Calculated properties

Hf2TiS4Se2 (#12), 2D slab, 1 layer by optPBE-vdW -> electron affinity 5.60 eV
CaBi2O4(001) surface (#12), 12.2 Å film by DFT-HSE06 -> electron affinity 3.03 eV